Simulation summary

We ran r2SCAN meta-GGA on P₂S₂Se [Immm, orthorhombic] and found that its ΔH_f is 0.18 eV atom⁻¹. When WMo₂Co₂ [I4mm, tetragonal] is calculated with RPA@PBEsol (remark: doubtful: it includes the strain energy of another functional's geometry), the ΔH_f is 0.13 eV atom⁻¹. We ran r2SCAN meta-GGA on In₂PbZrO₆ [R3, rhombohedral] and found that its ΔH_f is -2.23 eV atom⁻¹. When BaAl₂HfO₆ [P4/mmm, tetragonal] is calculated with SevenNet-0 (machine-learned potential), the ΔH_f is -2.88 eV atom⁻¹. We ran SevenNet-0+D3(BJ) (machine-learned potential) on ScAl₆GaN₈ [P3m1, trigonal] and found that its ΔH_f is -1.43 eV atom⁻¹. We ran HSE06 hybrid DFT on Pd₃Tl₂SeS [R3m, rhombohedral] and found that its ΔH_f is -0.47 eV atom⁻¹. We ran r2SCAN meta-GGA on K₂CdSi [Cmcm, orthorhombic] and found that its ΔH_f is -0.08 eV atom⁻¹. When CuMoSe₄ [P1, triclinic] (ordering with P1 symmetry, 50% of pairs unlike) is calculated with DFT (PBEsol), the ΔH_f is -0.20 eV atom⁻¹. When Zr₆RuRh [I4/mmm, tetragonal] is calculated with HSE06 hybrid DFT, the ΔH_f is -0.42 eV atom⁻¹. When Zr₄NiPd₃P₄ [Fmm2, orthorhombic] is calculated with rev-vdW-DF2, the ΔH_f is -0.59 eV atom⁻¹. When Ba₂Au₄CuGe₃ [P4̄m2, tetragonal] is calculated with DFT (PBEsol), the ΔH_f is -0.50 eV atom⁻¹. We ran DFT (PBEsol) on double perovskite Ba₂ZnWO₆ and found that its ΔH_f is -2.52 eV atom⁻¹. When MgIr2C6 [Cmmm] is calculated with DFT-LDA (remark: doubtful: it includes the strain energy of another functional's geometry), the ΔH_f is 2.10 eV atom⁻¹. We ran DFT (PBEsol) on RuCrP₂ [Pmc2₁, orthorhombic] and found that its ΔH_f is -0.63 eV atom⁻¹. When Cu2CdGeS2Se2 [C2] is calculated with DFT (PBEsol), the ΔH_f is -0.37 eV atom⁻¹. When TiCo6Ge6 [P6/mmm] is calculated with r2SCAN+rVV10 (remark: doubtful: it includes the strain energy of another functional's geometry), the ΔH_f is -0.18 eV atom⁻¹. When MgCd₂Zn₂O₅ [P1, triclinic] (P1 site ordering) is calculated with DFT (PBEsol), the ΔH_f is -1.52 eV atom⁻¹. We ran DFT (PBEsol) on NaHg₂GaS₄ [Ama2, orthorhombic] and found that its ΔH_f is -0.52 eV atom⁻¹. When RuAlO4 [P21/c] is calculated with r2SCAN meta-GGA, the ΔH_f is -2.01 eV atom⁻¹. We ran MS0 on PbCdSnS₃ [P3m1, trigonal] and found that its ΔH_f is -0.44 eV atom⁻¹. We ran DFT (PBEsol) on Ti₅ZnSn₂ [I4/mmm, tetragonal] and found that its ΔH_f is -0.19 eV atom⁻¹. When Co6Al5Si [Cmmm] is calculated with TM (remark: doubtful: it includes the strain energy of another functional's geometry), the ΔH_f is -0.63 eV atom⁻¹. We ran PET-OMat-S (machine-learned potential) on Pb₃Cd₃SSe₅ [P3m1, trigonal] and found that its ΔH_f is -0.51 eV atom⁻¹. We ran DFT (PBEsol) on Mn₆Cu₂In [Immm, orthorhombic] (remark: not the ground state; doubtful) and found that its ΔH_f is 0.20 eV atom⁻¹.